First-principles data

1. rhombohedral GeTe, oxygen interstitial: r2SCAN+rVV10 minimum O–Ge interatomic distance in charge state 0 1.84 Å, minimum O–Ge interatomic distance in charge state -2 1.96 Å
2. orthorhombic GeSe, oxygen interstitial: HSE06 minimum O–Ge interatomic distance in charge state 0 1.74 Å, minimum O–Ge interatomic distance in charge state -2 1.89 Å